{"formula": "bilayer of MoSiGeN4 (N-Si-N-Mo-N-Ge-N from the bottom) sliding from AbBcBbA BcCaCcB to AbBcBbA CaAbAaC stacking", "case": "site order: bottom to top, uppercase = anion", "xc": "optB86b-vdW", "remark": "not checked against measurements; this method probably binds layers somewhat too strongly", "interlayer binding energy (in AbBcBbA CaAbAaC stacking) [meV/Å²]": 26.56, "sliding barrier (out of AbBcBbA CaAbAaC stacking) [meV per unit cell]": 16.06, "sliding barrier per area (out of AbBcBbA CaAbAaC stacking) [meV/Å²]": 2.127, "sliding barrier (out of AbBcBbA BcCaCcB stacking) [meV per unit cell]": 10.44}